Computed values

formula & symmetry & system & method & remark & result \\
\hline
NaLi5S6 & R32 & - & SevenNet-0 (machine-learned potential) & - & shear modulus (Hill average) 13.33 GPa; Young's modulus (Hill average) 35.07 GPa; elastic constant C11 50.61 GPa; elastic constant C12 33.30 GPa; elastic constant C13 -6.08 GPa; elastic constant C33 150.2 GPa \\
Co$_2$PtCu & Pmmm & - & EAM (force field) & - & shear modulus (Hill average) 53.03 GPa; Young's modulus (Hill average) 144.6 GPa; Poisson's ratio (Hill average) 0.363; longitudinal speed of sound in a polycrystal 4.338 km/s; transverse speed of sound in a polycrystal 2.011 km/s; elastic Debye temperature 295.2 K \\
Mg$_2$La$_2$Sb$_2$N & I4/mmm & - & MACE-MPA-0 (machine-learned potential) & - & shear modulus (Hill average) 37.46 GPa; Young's modulus (Hill average) 93.57 GPa; elastic constant C11 101.4 GPa; elastic constant C12 59.47 GPa; elastic constant C13 29.07 GPa; elastic constant C33 121.2 GPa \\
Cu5Co3Ni6 & Cm & - & EAM (force field) & - & shear modulus (Hill average) 66.48 GPa; Young's modulus (Hill average) 172.3 GPa; Poisson's ratio (Hill average) 0.296; longitudinal speed of sound in a polycrystal 5.095 km/s; transverse speed of sound in a polycrystal 2.743 km/s; elastic Debye temperature 405.5 K \\
Nb$_8$Cd & I4/mmm & - & GFN1-xTB (tight binding) & - & shear modulus (Hill average) 32.03 GPa; Young's modulus (Hill average) 85.17 GPa; elastic constant C11 106.5 GPa; elastic constant C12 70.72 GPa; elastic constant C13 69.11 GPa; elastic constant C33 118.8 GPa \\
PbSi6C3Ge4 & Cm & - & SevenNet-0 (machine-learned potential) & - & shear modulus (Hill average) 20.24 GPa; Young's modulus (Hill average) 54.98 GPa; Poisson's ratio (Hill average) 0.358; longitudinal speed of sound in a polycrystal 4.286 km/s; transverse speed of sound in a polycrystal 2.015 km/s; elastic Debye temperature 264.1 K \\
MgHg5S2Te4 & P3m1 & - & DFT (PBEsol) & - & shear modulus (Hill average) 13.12 GPa; Young's modulus (Hill average) 35.81 GPa; elastic constant C11 66.12 GPa; elastic constant C12 34.51 GPa; elastic constant C13 30.47 GPa; elastic constant C33 73.10 GPa \\
K2Ag2TiS4 & P1 & - & MACE-MPA-0 (machine-learned potential) & - & shear modulus (Hill average) 6.86 GPa; Young's modulus (Hill average) 17.77 GPa; highest zone-centre vibration of the computed cell 452.7 cm⁻¹; energy relative to the C222 order with 100% unlike pairs 78.09 meV/atom; Poisson's ratio (Hill average) 0.296; longitudinal speed of sound in a polycrystal 2.712 km/s \\
Zr2PbB & R-3m & - & MACE-MPA-0 (machine-learned potential) & - & shear modulus (Hill average) 29.76 GPa; Young's modulus (Hill average) 79.66 GPa; elastic constant C11 139.5 GPa; elastic constant C12 64.09 GPa; elastic constant C13 43.14 GPa; elastic constant C33 160.4 GPa \\
Rb$_6$H$_4$ClF & C2/m & - & DFT (PBEsol) & - & shear modulus (Hill average) 9.09 GPa; Young's modulus (Hill average) 22.45 GPa; Poisson's ratio (Hill average) 0.234; longitudinal speed of sound in a polycrystal 2.988 km/s; transverse speed of sound in a polycrystal 1.760 km/s \\
InAl$_3$AsSb$_3$ & Pmm2 & - & MACE-MPA-0 (machine-learned potential) & - & shear modulus (Hill average) 23.61 GPa; Young's modulus (Hill average) 61.58 GPa; Poisson's ratio (Hill average) 0.304; Vickers hardness (empirical estimate) 3.565 GPa; longitudinal speed of sound in a polycrystal 4.325 km/s; transverse speed of sound in a polycrystal 2.295 km/s \\
Mn7Sn & I4/mmm & - & MACE-MPA-0 (machine-learned potential) & not the ground state & shear modulus (Hill average) 65.73 GPa; Young's modulus (Hill average) 166.0 GPa; elastic constant C11 205.4 GPa; elastic constant C12 77.46 GPa; elastic constant C13 94.07 GPa; elastic constant C33 128.3 GPa \\
Ti$_2$Fe$_2$Co$_2$AlGa & P$\bar{4}$m2 & - & DFT (r2SCAN) & - & shear modulus (Hill average) 143.0 GPa; Young's modulus (Hill average) 349.6 GPa; elastic constant C11 402.2 GPa; elastic constant C12 107.9 GPa; elastic constant C13 119.2 GPa \\
Mg$_2$ZnSe$_2$Te & Cmc2$_1$ & - & PET-MAD-S 1.6 (machine-learned potential) & - & shear modulus (Hill average) 18.99 GPa; Young's modulus (Hill average) 50.28 GPa; Poisson's ratio (Hill average) 0.324; longitudinal speed of sound in a polycrystal 4.240 km/s; transverse speed of sound in a polycrystal 2.163 km/s; elastic Debye temperature 239.8 K \\
TiTaNbCo & F$\bar{4}$3m & - & MACE-MPA-0 (machine-learned potential) & - & shear modulus (Hill average) 59.32 GPa; Young's modulus (Hill average) 161.9 GPa; elastic constant C11 309.5 GPa; elastic constant C12 145.0 GPa; elastic constant C44 47.56 GPa; Poisson's ratio (Hill average) 0.365 \\
Sr$_4$Ni$_3$AuIn$_4$ & Pm & - & MACE-MPA-0 (machine-learned potential) & - & shear modulus (Hill average) 20.80 GPa; Young's modulus (Hill average) 53.72 GPa; Poisson's ratio (Hill average) 0.291; longitudinal speed of sound in a polycrystal 3.269 km/s; transverse speed of sound in a polycrystal 1.774 km/s; elastic Debye temperature 202.2 K \\
Cu5Co3PtNi & P4mm & - & EAM (force field) & - & shear modulus (Hill average) 59.57 GPa; Young's modulus (Hill average) 158.1 GPa; elastic constant C11 255.9 GPa; elastic constant C12 74.28 GPa; elastic constant C13 128.9 GPa; elastic constant C33 194.3 GPa \\
TaIrCo$_4$ & F$\bar{4}$3m & - & DFT (r2SCAN) & doubtful & shear modulus (Hill average) 93.14 GPa; Young's modulus (Hill average) 248.6 GPa; elastic constant C11 371.5 GPa; elastic constant C12 189.7 GPa; elastic constant C44 94.64 GPa; orbital moment of the most magnetic element 0.069 μB \\
Y$_2$Ni$_2$O$_7$ & Fd$\bar{3}$m & - & PET-OMAD-S (machine-learned potential) & - & shear modulus (Hill average) 101.3 GPa; Young's modulus (Hill average) 260.3 GPa; elastic constant C11 320.6 GPa; elastic constant C12 141.8 GPa; elastic constant C44 110.1 GPa; Poisson's ratio (Hill average) 0.285 \\
BaCaTe$_2$ & P4/mmm & - & vdW-DF-C09 & - & shear modulus (Hill average) 23.16 GPa; Young's modulus (Hill average) 58.34 GPa; elastic constant C11 69.66 GPa; elastic constant C12 42.76 GPa; elastic constant C13 10.23 GPa \\
In$_3$GaAl$_2$Sb$_6$ & Pmm2 & - & PET-MAD-S 1.6 (machine-learned potential) & - & shear modulus (Hill average) 22.91 GPa; Young's modulus (Hill average) 58.86 GPa; Poisson's ratio (Hill average) 0.284; Vickers hardness (empirical estimate) 3.460 GPa; longitudinal speed of sound in a polycrystal 3.834 km/s; transverse speed of sound in a polycrystal 2.104 km/s \\
Nb$_3$VMoC$_5$ & Cm & - & PET-OMat-S (machine-learned potential) & - & shear modulus (Hill average) 150.4 GPa; Young's modulus (Hill average) 383.4 GPa; Poisson's ratio (Hill average) 0.275; longitudinal speed of sound in a polycrystal 8.055 km/s; transverse speed of sound in a polycrystal 4.489 km/s; elastic Debye temperature 673.1 K \\
Y2Pt4InGa & P-3m1 & - & PET-OMat-S (machine-learned potential) & - & shear modulus (Hill average) 41.26 GPa; Young's modulus (Hill average) 111.1 GPa; elastic constant C11 185.9 GPa; elastic constant C12 115.6 GPa; elastic constant C13 78.45 GPa; elastic constant C33 174.6 GPa \\
CuBi3O6 & P2/m & - & MACE-MPA-0 (machine-learned potential) & - & shear modulus (Hill average) 27.66 GPa; Young's modulus (Hill average) 74.62 GPa; Poisson's ratio (Hill average) 0.349; longitudinal speed of sound in a polycrystal 3.720 km/s; transverse speed of sound in a polycrystal 1.793 km/s; elastic Debye temperature 242.4 K \\
NbWRuCo$_5$ & Pmm2 & - & MACE-MPA-0 (machine-learned potential) & - & shear modulus (Hill average) 128.0 GPa; Young's modulus (Hill average) 328.5 GPa; Poisson's ratio (Hill average) 0.283; longitudinal speed of sound in a polycrystal 6.141 km/s; transverse speed of sound in a polycrystal 3.378 km/s; elastic Debye temperature 483.8 K \\
Ag$_4$InBi & F$\bar{4}$3m & - & hybrid DFT (HSE06) & doubtful & shear modulus (Hill average) 14.07 GPa; Young's modulus (Hill average) 39.52 GPa; elastic constant C11 84.64 GPa; elastic constant C44 15.82 GPa; Poisson's ratio (Hill average) 0.404; longitudinal speed of sound in a polycrystal 2.981 km/s \\
AgInSb & R3m & - & PET-OMAD-S (machine-learned potential) & - & shear modulus (Hill average) 6.01 GPa; Young's modulus (Hill average) 17.42 GPa; elastic constant C11 60.85 GPa; elastic constant C12 50.51 GPa; elastic constant C13 62.91 GPa; elastic constant C33 87.04 GPa \\
MoCr$_4$In & F$\bar{4}$3m & with the lattice vectors of MoCr$_4$Al & PET-OMat-S (machine-learned potential) & - & shear modulus (Hill average) 106.8 GPa; Young's modulus (Hill average) 282.7 GPa; elastic constant C11 393.7 GPa; elastic constant C12 202.7 GPa; elastic constant C44 115.1 GPa; Poisson's ratio (Hill average) 0.323 \\
PuAs & Fm-3m & - & MACE-MPA-0 (machine-learned potential) & - & shear modulus (Hill average) 46.15 GPa; Young's modulus (Hill average) 114.1 GPa; elastic constant C11 199.3 GPa; elastic constant C12 8.27 GPa; elastic constant C44 27.03 GPa; Poisson's ratio (Hill average) 0.236 \\
Ca$_8$Ir & Fm$\bar{3}$m & - & PET-OMat-S (machine-learned potential) & - & shear modulus (Hill average) 9.01 GPa; Young's modulus (Hill average) 23.20 GPa; elastic constant C11 25.32 GPa; elastic constant C12 14.65 GPa; elastic constant C44 12.79 GPa; Poisson's ratio (Hill average) 0.288 \\
trilithium tantalate & I$\bar{4}$3m & - & SevenNet-0 (machine-learned potential) & - & shear modulus (Hill average) 53.13 GPa; Young's modulus (Hill average) 134.9 GPa; elastic constant C11 143.1 GPa; elastic constant C12 74.96 GPa; elastic constant C44 71.57 GPa; Poisson's ratio (Hill average) 0.270 \\
Zr$_2$PdAu$_3$Al$_2$ & P3m1 & - & MACE-MPA-0 (machine-learned potential) & - & shear modulus (Hill average) 55.25 GPa; Young's modulus (Hill average) 145.6 GPa; elastic constant C11 202.6 GPa; elastic constant C12 111.6 GPa; elastic constant C13 77.51 GPa; elastic constant C33 262.3 GPa \\